Computed values

According to PET-OMAD-S (machine-learned potential), monoclinic PdSe5 [P2/m] has an enthalpy of formation of -0.1 eV per atom.

According to HSE, AlB3PNAs2 [Cm] has an enthalpy of formation of 0.0 eV per atom.

According to r²SCAN, monoclinic In3CdSr2 [Cm] has an enthalpy of formation of -0.6 eV per atom.

At the r²SCAN level, rhombohedral Sr2NF [R-3m] shows an enthalpy of formation of -2.1 eV per atom.

According to GGA-PBEsol, cubic ZnPtIrMg [F-43m] has an enthalpy of formation of -0.4 eV per atom.

According to SevenNet-0 (machine-learned potential), orthorhombic Mg3Ba2O5 [Immm] has an enthalpy of formation of -2.5 eV per atom.

At the HSE level, trigonal Mo2Ti3Ge3C8 [P3m1] shows an enthalpy of formation of 0.3 eV per atom.

At the HSE level, cubic NbGaF6 [Fm-3m] shows an enthalpy of formation of -2.9 eV per atom.